wz-GaN:Ca,Ti with 12.5% Ca and 12.5% Ti as percentages of all cation sites, zero stress, one Ga36Ca6Ti6N48 SQS supercell, best unconstrained minimum-energy path found for switching 48 f.u.; HSE06 on r2SCAN+rVV10 geometries (remark: not checked against measurements); polarization reversal barrier: 73.8 meV per formula unit
wurtzite AlN doped with 41.7% Sc on the cation sites, (0001) film biaxially strained by +2%, one Al28Sc20N48 SQS, P reversal in 48 f.u., lowest path found, path unconstrained; r²SCAN (remark: not checked against measurements); polarization reversal barrier: 36.1 meV per formula unit
polar orthorhombic (Pca21) ZrO2 with Gd on 6.25% of the cation sites and compensating vacancies on 1.56% of the O sites, (001) film at -2% biaxial strain, one quasi-random Zr30Gd2O63 cell, uniform polarization reversal through the tetragonal structure; r2SCAN+rVV10 (remark: not checked against measurements); polarization reversal barrier: 30.9 meV per formula unit; ΔE between final and initial polarization states, E_final − E_initial, with dopants kept on their original sites: 20.4 meV per formula unit; Ps along c (ΔP/2): 52.3 μC/cm2
polar orthorhombic (Pca21) ZrO2 with Y on 12.5% of the cation sites and F on 6.25% of the anion sites, stress-free, one quasi-random Zr28Y4O60F4 cell, uniform polarization reversal with the polar and spacer layers swapping roles; r²SCAN (remark: not checked against measurements); polarization reversal barrier: 75.2 meV per formula unit; ΔE between final and initial polarization states, E_final − E_initial, with dopants kept on their original sites: 63.1 meV per formula unit; Ps along c (ΔP/2): 46.6 μC/cm2
wurtzite Al0.75Sc0.25N with Gd on 4.17% of the cation sites, stress-free, one quasi-random Al34Sc12Gd2N48 cell, lowest unconstrained path found for polarization reversal in 48 formula units; r²SCAN (remark: not checked against measurements); polarization reversal barrier: 69.3 meV per formula unit
polar orthorhombic (Pca21) HfO2 with Lu on 6.25% of the cation sites and Ta on 6.25% of the cation sites, stress-free, single Hf28Lu2Ta2O64 special quasirandom structure, collective polarization reversal through the nonpolar tetragonal intermediate; LDA (remark: not checked against measurements); polarization reversal barrier: 71.5 meV per formula unit; ΔE between final and initial polarization states, E_final − E_initial, with dopants kept on their original sites: -2.6 meV per formula unit; Ps along c (ΔP/2): 56.8 μC/cm2
polar orthorhombic (Pca21) Hf0.5Zr0.5O2 with Cd on 3.12% of the cation sites and compensating vacancies on 1.56% of the O sites, stress-free, one quasi-random Zr16Hf15CdO63 cell, uniform polarization reversal with oxygen crossing the cation planes, through Pbcm; LDA (remark: not checked against measurements); polarization reversal barrier: 148.5 meV per formula unit; ΔE between final and initial polarization states, E_final − E_initial, with dopants kept on their original sites: 0.6 meV per formula unit; Ps along c (ΔP/2): 65.2 μC/cm2
wurtzite AlN doped with 25% Sc on the cation sites, biaxially strained (-1%) (0001) film, single Al36Sc12N48 SQS, coherent polarization reversal through the layered hexagonal phase; r2SCAN+rVV10 (remark: not checked against measurements); polarization reversal barrier: 356.4 meV per formula unit; ΔE between final and initial polarization states, E_final − E_initial, with dopants kept on their original sites: 4.1 meV per formula unit
polar orthorhombic (Pca21) Hf0.5Zr0.5O2 with Lu on 12.5% of the cation sites and Nb on 12.5% of the cation sites, stress-free, one Hf12Zr12Lu4Nb4O64 SQS, homogeneous ferroelectric reversal, oxygen shifting across the cation planes via the Pbcm phase; r²SCAN (remark: not checked against measurements); polarization reversal barrier: 145.9 meV per formula unit; ΔE between final and initial polarization states, E_final − E_initial, with dopants kept on their original sites: 0.3 meV per formula unit; Ps along c (ΔP/2): 68.4 μC/cm2
wurtzite GaN with Sc on 16.7% of the cation sites, stress-free, one quasi-random Ga40Sc8N48 cell, uniform polarization reversal through the layered hexagonal structure; r2SCAN+rVV10 (remark: not checked against measurements); polarization reversal barrier: 335.9 meV per formula unit; ΔE between final and initial polarization states, E_final − E_initial, with dopants kept on their original sites: 0.3 meV per formula unit
polar orthorhombic (Pca21) ZrO2 with Y on 6.25% of the cation sites, compensating vacancies on 1.56% of the O sites and uncompensated vacancies on 1.56% of the O sites, stress-free, one quasi-random Zr30Y2O62 cell, lowest unconstrained path found for polarization reversal in 32 formula units; r2SCAN+rVV10 (remark: not checked against measurements; a path that begins at a vacancy wasn't tried); polarization reversal barrier: 34.0 meV per formula unit
wz-Al0.75Sc0.25N:Ca,Hf with 2.08% Ca and 2.08% Hf as percentages of all cation sites, stress-free, single Al34Sc12HfCaN48 special quasirandom structure, collective polarization reversal through the hexagonal-BN-like intermediate; r2SCAN+rVV10 (remark: not checked against measurements); polarization reversal barrier: 116.3 meV per formula unit; ΔE between final and initial polarization states, E_final − E_initial, with dopants kept on their original sites: 10.2 meV per formula unit; Ps along c (ΔP/2): 114.4 μC/cm2